First-principles data

r2SCAN+rVV10 predicts that SrEr2Se4 in #10 has a D_calc of 6.00 g/cc and a decomposition energy ΔE_d (compound minus competing phases) of 43 meV atom⁻¹. In the lab, SrEr2Se4 (CaFe2O4 type, Pnma) shows a density of 6.44 g/cm³ (X-ray density).
r2SCAN+rVV10 gives Sr2Bi2Se5 in P-3m1 an exfoliation energy normalised by in-plane area of 18.1 meV/Å².
r²SCAN gives La3ZnSi3 (001) in #63 a WF of 3.00 eV.
a search for surface states (r2SCAN) predicts that Cd2ZnO3 in #36 (remark: may differ on a face or cut of like energy) has a computed total in-gap energy width of surface states of 0.21 eV, a computed intrusion of filled surface bands into the bulk gap of 0.21 eV and a computed extension of empty surface states into the gap from the conduction band edge of 0.00 eV.
HSE predicts that Y2Se3 in R-3m has a computed minimum direct energy gap of 3.15 eV.
r²SCAN predicts that RbNb6S8 in #147 has a magnetization M of 0.00 μ_B/atom.
r2SCAN+rVV10 predicts that SrCaTiNbO6 (210) in #216 has a surface energy of 1.63 J m⁻².
r2SCAN+rVV10 predicts that NaH8BC4O4 in #15 has a ΔH_f of -0.80 eV/atom.
r²SCAN predicts that KLa4Se5 in C2/m has a shear modulus of elasticity of 32 GPa and a Young modulus of 81 GPa.
HSE predicts that RbLaW2O8 in #12 has a computed minimum direct energy gap of 5.24 eV and a computed electronic band gap E_g with SOC included of 5.16 eV.
r2SCAN+rVV10 gives Cu2HfSe3 in #12 a bulk modulus of 59 GPa.
r²SCAN gives InAsTe3 in #160 an average volume per atom of 33.9 Å^3/atom.
r²SCAN predicts that MnNi4Ga3 in #166 has a transport spin polarisation P_t (negative for minority spin) of 35 %, a smallest principal value of the plasma frequency tensor of 3.95 eV, an ω_p (maximum over directions) of 5.73 eV, a resistivity scaling figure of merit ρ_0 × λ of 10.7 10⁻¹⁶ Ω m², a ρλ along the best axis of 9.2 10⁻¹⁶ Ω m² and a ρλ along the worst axis of 15.9 10⁻¹⁶ Ω m².
HSE06+D3 gives YSbSe3 in #62 an average volume per atom of 27.0 Å^3/atom.
HSE06, as a correction to r2SCAN+U+rVV10 gives double perovskite Sr2NiUO6 (010) (remark: about 1.9 eV less on a face of like energy) an E_vac − E_VBM (HSE06) of 6.64 eV and an electron affinity χ of the lowest-energy surface calculated with HSE06 of 3.42 eV.
G0W0@r2SCAN predicts that GeSe3 in #11 (against: water) has a computed E_g^G₀W₀ of 0.50 eV. Experimentally, GeSe3 (amorphous) has an optical gap of 2.12 eV (film, evaporated, annealed at 250 C, Tauc plot).